Sr2SiO4 (Fddd), Ga-on-Si substitution, 1 in 6 / vdW-DF-cx (remark: doubtful: it includes the strain energy of another functional's geometry) / ΔE_sub 5.6 eV